{"formula": "GaSc2BP4", "sg": "#6", "xc": "DFT (r2SCAN)", "formation energy per atom [eV per atom]": -0.7}
{"formula": "WRu3N4", "sg": "#25", "xc": "DFT-LDA", "remark": "doubtful: it includes the strain energy of another functional's geometry", "formation energy per atom [eV per atom]": -0.2}
{"formula": "Hg2Zn2Se3S", "sg": "#5", "xc": "hybrid DFT (HSE06)", "formation energy per atom [eV per atom]": -0.6}
{"formula": "Sc3HfZr2Ni6", "sg": "C2/m", "xc": "SCAN+rVV10", "remark": "doubtful: it includes the strain energy of another functional's geometry", "formation energy per atom [eV per atom]": -0.5}